Calculated properties

In the lab, Ni2Si (Pnma) shows a formation enthalpy of -33.5 kcal/mol (298 K). According to r2SCAN+rVV10, δ-Ni$_{2}$Si (remark: doubtful: it includes the strain energy of another functional's geometry) has a formation energy per atom of -0.55 eV/atom.